Simulation summary

tin platinum telluride SnPt$_{3}$Te$_{8}$ [C2/m, no. 12]
functional: rev-vdW-DF2
DOS within ~0.4 eV of E$_{F}$: 0.394 states/eV per atom

ordered Cd$_{0.75}$Hg$_{0.25}$SbP [R3m, no. 160]
functional: HISS
remark: doubtful
DOS within ~0.4 eV of E$_{F}$: 0.322 states/eV per atom